[PBEsol+DMFT] CrSe4Ta2Te2 in P3m1, no. 156, Cl_{Se} (site 4 of 4), dopant: Cl, 25% (remark: not the ground state): largest lasting moment of a d shell in the paramagnet = 1.108 μB, largest instantaneous moment of a d shell = 2.457 μB
[PET-OMat-S (machine-learned potential)] As4Mg2Sr3 in C2/m, no. 12: shear modulus (Hill average) = 26.24 GPa, Young's modulus (Hill average) = 64.89 GPa, highest zone-centre vibration of the computed cell = 272.2 cm⁻¹, Poisson's ratio (Hill average) = 0.236, longitudinal speed of sound in a polycrystal = 4.265 km/s, transverse speed of sound in a polycrystal = 2.505 km/s